Computed values

At the DFT-r2SCAN level, the (Sc_Ga–Be_i) defect complex in gallium mononitride (charge +2, Cs symmetry, local vibrational mode: the 6th highest of 7, in a phonon gap) shows a fraction of the mode's kinetic energy localized on the defect's Be atom of 0.27, a squared amplitude of the normalised mass-weighted eigenvector on one N atom at a distance of 1.63 Å from the defect Be of 0.21, a squared amplitude of the normalised mass-weighted eigenvector on one N atom at a distance of 1.68 Å from the defect Be of 0.14, a squared amplitude of the normalised mass-weighted eigenvector on one N atom at a distance of 1.67 Å from the defect Be of 0.12, a fraction of the mode's kinetic energy on a Ga atom 2.24 Å from the defect's Be atom of 0.08 and an inclination to the c axis of the motion of the beryllium atom in the defect of 27 °.

At the DFT-r2SCAN level, Ga on Si's site next to Mg on Si's site in 4H-SiC (P63mc) (4H polytype, charge -1, Cs symmetry, local vibrational mode: the 2nd highest of 3, mostly of atoms other than the defect's Mg, in a phonon gap) (remark: the ground state's spin is unsure) shows a fraction of the mode's kinetic energy on a C atom 2.10 Å from the defect's Mg atom of 0.60, a kinetic energy distribution (KED) fraction for one silicon atom in the vicinity of the defect of 0.07 and a fraction of the mode's kinetic energy localized on the defect's Mg atom of 0.03.

At the DFT-r2SCAN level, Be on Ga's site next to Sn on Ga's site in zinc-blende GaAs (F-43m) (charge 0, Cs symmetry, local vibrational mode: the 2nd highest of 3) shows a fraction of the mode's kinetic energy localized on the defect's Be atom of 0.93, a mode kinetic energy fraction on As at 2.29 Å from the defect Be atom (higher value of 2 such neighbors) of 0.03, a mode kinetic energy fraction on As at 2.29 Å from the defect Be atom (lower value of 2 such neighbors) of 0.03 and a displacement angle θ relative to ⟨110⟩ (defect Be) of 1 °.

At the DFT-r2SCAN level, Zr on Y's site next to interstitial O in cubic Y2O3 (Ia-3) (charge -1, C1 symmetry, local vibrational mode: the highest of 3, mainly a stretch of Zr-O) shows a fraction of the mode's kinetic energy localized on the defect's O atom of 0.36, a squared amplitude of the normalized mass-weighted eigenvector on one O atom at a distance of 2.53 Å from the defect O of 0.24, a squared amplitude of the normalized mass-weighted eigenvector on one O atom at a distance of 2.58 Å from the defect O of 0.16, a squared amplitude of the normalized mass-weighted eigenvector on one O atom at a distance of 2.50 Å from the defect O of 0.05, a squared amplitude of the normalized mass-weighted eigenvector on one O atom at a distance of 2.64 Å from the defect O of 0.02 and a displacement angle θ relative to ⟨111⟩ (defect O) of 10 °.